DFT results

Q: What does HSE06+D3(BJ) give for substitutional tin on the gallium site (site 4 of 6) in monoclinic Ga6Te3SeS2 (No. 8) (1 in 18)?
A: The theoretical largest gap near EF is 1.171 eV and the theoretical HOMO-LUMO energy gap ΔEHL is 0.000 eV.